Computed values

ordered In0.5Al0.5Se(100) (space group P-1), 4.9 Å film / HISS / electron affinity: 3.47 eV
La2YSc (space group Cm), neutral vacancy on the Y sublattice (V(Y)), 36-atom cell / LDA / density of states within about 0.4 eV of the Fermi level: 1.409 states/eV per atom